crystal	symmetry	case	method	result
TlNpVO6	C2	-	r²SCAN+U	average Bader charge of Tl 0.88 e; average Bader charge of Np 2.87 e; average Bader charge of V 2.26 e; average Bader charge of O -1.00 e
tetragonal Fr2TeBr4Cl2	I4/mmm, #139	-	r²SCAN+rVV10	modulus of rigidity 8.1 GPa; Young's modulus of elasticity 20.6 GPa; Poisson's ratio 0.26; density 5.04 g/cm^3; bulk modulus under hydrostatic loading 14.6 GPa; A^U 0.40
orthorhombic GaAlS3	Cmc21, #36	-	HSE06 hybrid DFT	calculated band gap 3.50 eV
monoclinic Bi2Te2S	P21/m, #11	-	r²SCAN+rVV10 shifted to the HSE06 gap	calculated onset–gap separation (E_onset − E_gap) 0.36 eV; lowest photon energy with direct absorption coefficient α_dir ≥ 10 μm⁻¹ 1.12 eV; α at 589 nm (direct transitions only) 51 per μm; ideal PCE at 0.5 μm absorber thickness (direct transitions only) 15.3 %
Cs3BaNi2F9	P-3m1	-	r²SCAN+U	conduction-band effective mass parallel to the ab plane 14 m_0; electron m* (∥ c) 25 m_0
monoclinic NiPdAu2O4	C2/m, #12	-	r²SCAN+U	net spin moment 0.00 Bohr magnetons per atom
U2RuPt3Si4	P-4m2	99Ru Mössbauer spectrum	r2SCAN meta-GGA	isomeric shift of ruthenium referred to Ru metal -0.38 mm/s; quadrupolar coupling constant at the Ru nucleus -0.84 mm/s; Vzz(Ru) -10.9 ×10²¹ V/m²; EFG asymmetry (Ru) 0.00
orthorhombic ScPdB4	Pbam, #55	-	r2SCAN meta-GGA	unscreened free-electron (Drude) plasma energy 2.98 eV; lowest principal unscreened plasma frequency 2.24 eV; lowest plasmon frequency 20.46 eV; solar absorptivity of the opaque material 50 %; luminous transmittance T_lum for a 10 nm thin film 32 %; width of the hyperbolic region 0.00 eV